Computed values

Task: estimate the HSE06 on r²SCAN geometries result for the (111) coherent twin boundary in CdTe (cadmium(II) telluride) [F4̄3m, no. 216] (rotational twin, ε_zz = +3% (z normal to the twin plane), with the work term at that fixed stress included, one twin every 35 Å) (remark: not checked against measurements).
Answer: calculated band gap without the fault 1.355 eV

Q: What does TASK on r²SCAN geometries give for the IDB*-type inversion domain boundary on the (101̄0) plane of GaN (gallium mononitride) [P6₃mc, no. 186] (ε_∥ = −2% (biaxial, in-plane, tension positive), repeat distance 31 Å) (remark: not checked against measurements)?
A: The calculated band gap without the fault is 3.250 eV.

Q: What does TASK on r²SCAN geometries give for the I3 stacking fault, also called T2, on the (0001) plane in GaAs (gallium monoarsenide) [P6₃mc, no. 186] (spacing between periodic images d = 53 Å) (remark: not checked against measurements)?
A: The calculated band gap without the fault is 1.676 eV.

Q: What does HSE06 on r²SCAN geometries give for the intrinsic stacking fault on (111) in GaSb [F-43m] (under 3% tensile strain along the plane's normal, counting the work against that constant stress, repeated every 51 Å) (remark: not checked against measurements)?
A: The calculated band gap without the fault is 0.446 eV.

Q: What does HSE06 on r²SCAN geometries give for the shifted (110) antiphase boundary in CdS (cadmium(II) sulfide) [F4̄3m, no. 216] (after in-plane rigid-body translation from the ideal structure, repeat period 30 Å) (remark: not checked against measurements)?
A: The calculated band gap without the fault is 2.108 eV.

Q: What does HSE06 on r²SCAN geometries give for the intrinsic SF on (111) in AlSb (aluminium antimonide) [F4̄3m, no. 216] (ε_∥ = +2% (biaxial, in-plane, tension positive), repeat distance 49 Å) (remark: not checked against measurements)?
A: The calculated band gap without the fault is 1.442 eV.

Q: What does TASK on r²SCAN geometries give for the antiphase domain boundary on (110) in InSb (indium monoantimonide) [F4̄3m, no. 216] (30 Å between successive planar defects, 2% biaxial in-plane compression, following lateral sliding out of the ideal configuration) (remark: not checked against measurements)?
A: The calculated band gap without the fault is 0.449 eV.

Task: estimate the DFT (r2SCAN) result for the cubic stacking band of 4 layers on (0001) in Si (elemental silicon) [P6₃/mmc, no. 194] (both interfaces combined, period 57 Å) (remark: not checked against measurements).
Answer: calculated band gap without the fault 0.612 eV